Within rev-vdW-DF2, the band of the antisymmetric C-H stretch of CH3 bonded to C (the higher in wavenumber of 2 such; 4 modes per cell) at the reacting site after the step Si-H* + Ir(acac)3 → Si-Ir(acac)2* + Hacac on 2×1-reconstructed (100) face of silicon with one hydrogen atom chemisorbed on every dimer atom (computational cell 1.2 nm² in area) (remark: the product may have lower forms) is found to have a mean internuclear distance r of the bonds taking part in the stretch of 1.098 angstrom. Al–F bond cleavage in AlF2(H2O)3-F by HF in aqueous solution (3 additional explicit waters, etchant concentration 1 mol/L, via initial coordination of the entering group to the metal) was studied in ωB97M-V/SMD//B3LYP-D4 (remark: this method missed its lab check), where its ΔG of the product complex vs. separated reactants (25 °C) equals -3.8 kJ/mol. Within HSE06//r2SCAN+rVV10, the reaction OH(surface) + 1/2 Br2(g) → Br(surface) + 1/2 O2(g) + 1/2 H2(g) on GaN(10-10) with 2.0 × 10¹⁴ OH cm⁻² replaced by Br, starting from one OH per top Ga and one H per top N (periodic surface cell, 0.99 nm² in area) (remark: not checked against measurements) is found to have a mean energy of reaction for building up this coverage from zero of 1.46 eV. Within optB86b-vdW on r2SCAN geometries, vacancy-assisted Zn migration in hexagonal titanium diboride (TiB2) [P6/mmm] (Ti-site species + V_Ti pair, chemical-potential range cut off by elemental precipitation or spontaneous vacancies, stability against other compounds not imposed) (remark: the same calculation in r2SCAN missed its lab check; may not be converged with the cell's size; an upper bound; diffusion in real samples may be far faster) is found to have a diffusion activation energy at the equilibrium vacancy concentration under Ti-rich conditions of 10.36 eV and a diffusion activation energy at the equilibrium vacancy concentration under B-rich conditions of 7.07 eV. Within r2SCAN, hexagonal pentatitanium trisilicide (Ti5Si3) [P63/mcm] (Mn5Si3-type phase, stretched in the [0001] direction under uniaxial stress conditions) (remark: run without spin, though a magnetic state lies lower at the highest stress) is found to have a spacing of the Ti-Ti neighbours stretched most by the load at 0% strain in tension of 2.555 angstrom, a spacing of the Ti-Ti neighbours stretched most by the load at 1% strain in tension of 2.581 angstrom, a spacing of the Ti-Ti neighbours stretched most by the load at 2.5% strain in tension of 2.619 angstrom, a spacing of the Ti-Ti neighbours stretched most by the load at 5% strain in tension of 2.683 angstrom and a spacing of the Ti-Ti neighbours stretched most by the load at 7.5% strain in tension of 2.747 angstrom. Within HSE06, a substitutional vanadium impurity at the Si site complexed with a native C interstitial in 4H-carborundum (4H polytype, charge 0, spin 1/2, on the quasi-cubic site of Si, about Cs symmetry, nucleus: V with 5 C at 1.87 to 2.04 Å, part of the defect and with the most spin) (remark: not checked against measurements) is found to have a ⁵¹V nuclear quadrupole coupling constant (NQCC) of 7.89 MHz and an EFG asymmetry parameter η of 0.07. Within r2SCAN+rVV10, an O atom (bonded to H and O, and to Hf of the surface; donating an H bond to O) of intact adsorbed H2O2 on HfO2(-111) (monoclinic, clean surface) (0.76 nm⁻² coverage) (remark: at best metastable, as a reacted form is lower) is found to have an internuclear distance of the oxygen-hydrogen bond of 1.11 angstrom, an interatomic distance between bonded O atoms of 1.45 angstrom, an adsorbate–substrate bond distance d(O–Hf) of 2.22 angstrom, a H-bond distance between its own H and the accepting O atom of 1.37 angstrom and a z coordinate relative to the highest non-hydrogen atom of the slab without adsorbate of 0.7 angstrom. A C atom (in C4H10N; bonded to 2 H, N and C; one of 2 alike) of the adsorbed product of the step SiH2(NEt2)2 → SiH2(NEt2)* + NEt2* on clean (100)-oriented TiN surface (0.86 nm⁻² coverage) was studied in r2SCAN ΔSCF on r2SCAN+rVV10 geometries (remark: not checked against measurements; the program warned about the relaxation's electronic state; the product may have lower forms; the hole is probably overscreened in this small cell), where its core-level C 1s binding-energy shift (relative to C bonded to 2 H, N and C in gaseous SiH2(NEt2)2, after adding the adsorbate-free surface's work function) equals -2.12 eV and its final-state (screening) part of the C 1s shift (relative to C bonded to 2 H, N and C in gaseous SiH2(NEt2)2, after adding the adsorbate-free surface's work function) equals -2.04 eV. Within r2SCAN+rVV10, zinc blende AlN co-doped with 12.5% Sr and 12.5% Ge on the cation sites (fully relaxed Al36Sr6Ge6N48 supercell, one special quasi-random structure) (remark: not checked against measurements) is found to have a ΔE relative to wurtzite of 32.1 meV per formula unit. the aqueous Ga–P oxidation reaction between H2O2 and the Ga(OH)2(H2O)–PH2 molecular cluster model of GaP (1 further explicit water, etchant at 1 mol/L, multistep oxidation) was studied in PBE0-D3(BJ)/SMD//B3LYP-D4 (remark: this method missed its lab check; the change with temperature is unreliable; B3LYP-D4 and ωB97M-V disagree, so the saddle may be misplaced; the metal has fewer neighbors than in many solids, so may react far more easily than its film; the metal may hold too few waters; ωB97M-V's barriers on metals are below measured ones), where its log10(k_Eyring/s⁻¹) per bond at 80 °C with 1 mol/L etchant equals -0.9. gaseous C6H5Br (name: bromobenzene) was studied in G0W0@ωB97X-D3(BJ)//ωB97X-D3(BJ) (remark: not checked against measurements), where its binding energy of occupied level 14, counted from the highest, with levels of like energy grouped equals 20.2 eV, its binding energy of occupied level 15, counted from the highest, with levels of like energy grouped equals 23.0 eV, its binding energy of occupied level 16, counted from the highest, with levels of like energy grouped equals 24.0 eV, its binding energy of occupied level 17, counted from the highest, with levels of like energy grouped equals 25.2 eV and its binding energy of occupied level 18, counted from the highest, with levels of like energy grouped equals 27.1 eV. A substitutional Gd impurity at the Ba site in rhombohedral barium metatitanate (using elemental reference phases for the atomic chemical potentials) was studied in rev-vdW-DF2 with HSE06 band edges (remark: the guest's 4f shell is frozen; not checked against measurements), where its formation energy for E_F in the middle of the band gap equals -1.31 eV and its thermodynamically stable charge state at E_F = E_VBM + E_g/2 equals 1 e. An ordered substitutional alloy with Ca occupying 1/16 of the Mo sites in molybdenum (Mo) [Im-3m] (Mo15Ca cell in Pm-3m, no net charge, uniaxial-stress tension in [100], other stress components zero) was studied in RPBE (remark: not checked against measurements; earlier instabilities weren't tested), where its ideal tensile strength σ_ideal at the first Cauchy stress maximum equals 22.0 GPa, its ε_eng at peak tensile stress equals 12.5 % and its relative change in ideal tensile strength (ITS) compared with the undoped material equals -19.6 %. SiH2Cl adsorbed on Si-terminated NiSi2(111) precovered with 8.7 Cl per nm² (1.15 nm² cell) was studied in optB88-vdW//rev-vdW-DF2 (remark: the same calculation in rev-vdW-DF2 missed its lab check on clean surfaces; the surface itself rearranges; the layer rearranges into a higher form than its reference, and a lower one may exist), where its ΔE_f (vs. SiH4(g), HCl(g), H2(g)) equals -0.19 eV and its E_ads − E_ads(clean surface), positive if weaker equals 1.40 eV. Within r2SCAN+rVV10, acetic acid adsorbed on Ge(111), with one H on each top Ge atom (0.80 intact molecules per nm²) is found to have a q_ads (Bader, net) of -0.03 e and a vacuum level shift ΔE_vac due to adsorption of -0.21 eV. An O atom (bonded to 2 In and 1 Ga; 2.67 Å from the defect) at an O vacancy holding two H (charge 0; as two H on metals; the missing O was bonded to 1 In and 2 Ga; nearest metals Ga at 2.1 Å, In at 2.1 Å, Ga at 2.4 Å, Ga at 3.2 Å and In at 3.7 Å) in In-Ga-Zn oxide (amorphous, 3:2:1 metal atomic ratio) was studied in LAK on r2SCAN geometries (remark: such values missed their lab check; a learned potential made the glass), where its NQCC C_Q for ¹⁷O equals 3.95 MHz.